DFT results

SrTiN2 [P4/nmm] was studied in r2SCAN, where its ρ_calc equals 4.68 g/cc, its decomposition energy ΔE_d (compound minus competing phases) equals -134 meV/atom and its cohesive energy of the solid equals 5.62 eV per atom.

Ni3Pt2Ga10 [I4/mmm] was studied in r2SCAN, where its ρ_calc equals 8.82 g/cc, its decomposition energy ΔE_d (compound minus competing phases) equals 22 meV/atom, its cohesive energy of the solid equals 4.03 eV per atom and its N(E_F) equals 0.35 per eV per atom.